When Mo2Al3 (C2/m) is calculated with PBEsol, the wavenumber of the lowest-lying optical phonon at the Brillouin zone centre (negative if imaginary) is 143.8 1/cm, the electron-phonon coupling strength λ is 0.903 and the electron mean free path at room temperature is 2.482 nm.

When tetragonal lead(II) titanate (P4mm) (uniaxial strain ε = +2% along [100]) is calculated with PBEsol, the wavenumber of the lowest-lying optical phonon at the Brillouin zone centre (negative if imaginary) is 74.61 1/cm.

We ran HSE06 on Mn2Co3Al (Cmmm) (remark: doubtful) and found that its wavenumber of the lowest-lying optical phonon at the Brillouin zone centre (negative if imaginary) is 59.00 1/cm.

We ran r2SCAN on La2FeAlO6 (I4/m) (-1.5% equibiaxial strain in (001)) (remark: not the ground state) and found that its wavenumber of the lowest-lying optical phonon at the Brillouin zone centre (negative if imaginary) is -34.38 1/cm.

We ran CHGNet 0.3.0 (machine-learned potential) on Cd2SSe (I4_1/amd) and found that its wavenumber of the lowest-lying optical phonon at the Brillouin zone centre (negative if imaginary) is -89.80 1/cm.

We ran PBEsol on Ag2Al2Se2TeS (P1) (at 2 GPa) and found that its wavenumber of the lowest-lying optical phonon at the Brillouin zone centre (negative if imaginary) is 32.14 1/cm, its mean high-frequency relative permittivity is 7.776 and its direction-averaged n(0) is 2.789.

We ran PBEsol on InAl2N3 (I-4m2) (+0.5% biaxial strain in the (001) plane) and found that its wavenumber of the lowest-lying optical phonon at the Brillouin zone centre (negative if imaginary) is 157.2 1/cm, its mean high-frequency relative permittivity is 5.675 and its direction-averaged n(0) is 2.382.

When Ti2AgAl3 (Cmmm) (+0.75% equibiaxial strain in (010)) is calculated with HSE06, the wavenumber of the lowest-lying optical phonon at the Brillouin zone centre (negative if imaginary) is 112.3 1/cm.